{"compound": "AuOCl", "space_group": "R-3, No. 148", "system": "H(O) center, 1 in 12", "method": "DFT-PBEsol", "total magnetic moment per cell [Bohr magnetons]": 1, "maximum spin magnetic moment on a single atom [Bohr magnetons]": 0.169}
{"compound": "Rh3BSn (100)", "space_group": "I4/mcm, No. 140", "system": "8.6 Å film", "method": "DFT-r2SCAN", "mean NN distance [Å]": 2.147, "slab thickness between the outermost nuclei [Å]": 7.624, "minimum nearest-neighbour distance [Å]": 1.921}
{"compound": "Pd2CuAl", "space_group": "I4/mmm", "system": "Fe substituting for Pd, 6.25% Fe", "method": "DFT-PBEsol", "lattice parameter a [Å]": 3.978, "lattice parameter c [Å]": 6.733, "⟨dNN⟩ (dopant site, 12-fold coordination) [Å]": 2.642, "per-atom volume change ΔV/V0 [%]": -0.596}
{"compound": "YMnFeSi2", "space_group": "I-4m2, No. 119", "method": "r²SCAN+SOC", "net spin moment [μ_B/atom]": 0.58}
{"compound": "BaSr2O3", "space_group": "Immm, No. 71", "method": "GW (G0W0@r²SCAN)", "calculated widest band gap in the vicinity of the Fermi level [eV]": 4.036, "calculated HOMO-LUMO gap [eV]": 4.036}
{"compound": "Li2GeF6", "space_group": "P42/mnm", "method": "GW (G0W0@r²SCAN)", "calculated direct gap Eg,dir [eV]": 11.36}
{"compound": "CaAgCu2Ni2", "space_group": "Imm2, No. 44", "method": "DFT (LDA)", "DOS near EF (about ±0.4 eV) [states/eV per atom]": 0.713}
{"compound": "Y5TeSe5", "space_group": "C2/m", "system": "(100) surface, 12.2 Å film", "method": "DFT-HSE06", "calculated bandgap energy [eV]": 0.00}